{"compound": "4H-SiC", "space_group": "P6_3mc", "system": "Sc substitutional on Si next to interstitial C, 4H polytype, charge 0, spin 1/2, on the quasi-cubic site of Si, about Cs symmetry, nucleus: C with 3 Si at 1.81 to 1.83 Å and 1 Sc at 2.11 Å, 3.03 Å from the atom with the most spin", "method": "PBEsol on HSE06 geometries", "isotropic ¹³C hyperfine coupling constant [MHz]": 4.57, "anisotropic ¹³C HFC A_aniso (A∥ = A_iso + 2A_aniso) [MHz]": 4.06, "∫(ρ↑ − ρ↓) dV over the atom's Voronoi cell [electrons]": 0.041}
{"compound": "diamond (C)", "system": "substitutional As atom next to interstitial C, charge +2, spin 1/2, about Cs symmetry, nucleus: C with 4 C at 1.52 to 1.55 Å, 2.29 Å from the atom with the most spin, mean of 2 alike", "method": "PBEsol on HSE06 geometries", "isotropic ¹³C hyperfine coupling constant [MHz]": 26.4, "anisotropic ¹³C HFC A_aniso (A∥ = A_iso + 2A_aniso) [MHz]": 5.03, "∫(ρ↑ − ρ↓) dV over the atom's Voronoi cell [electrons]": 0.037}